Simulation summary

PBEsol gives Au substituting for Mn (site 2 of 2) in olivine-type Mn2SiS4 (Pnma) (1 in 8) an a of 12.58 Å, a lattice parameter b of 7.241 Å, a c of 5.875 Å, an average bond length at the dopant site (6 nearest neighbors) of 2.656 Å and a ΔV/V (per-atom volumes) of -0.136 %. PBEsol gives trigonal ZnCd5S6 (P31m, No. 157) a calculated density of 4.770 g/cm³, an average nearest-neighbor distance of 2.440 Å, an a of 7.048 Å, a c of 6.635 Å, an average distance from Zn to its 4 nearest neighbors of 2.336 Å and an average distance from Cd to its 4 nearest neighbors of 2.524 Å.